Simulation summary

monoclinic Ba2Ti4O9F2 [C2/m], holes in the valence band | r²SCAN+SOC (remark: The holes are so heavy that they may hop rather than move in bands, which the calculation assumes) | Seebeck coefficient at 600 K (doping 1e+18 per cm³): 828 μV/K | Seebeck coefficient at 600 K (doping 1e+19 per cm³): 630 μV/K | Seebeck coefficient at 600 K (doping 1e+20 per cm³): 431 μV/K | Seebeck coefficient at 600 K (doping 1e+21 per cm³): 230 μV/K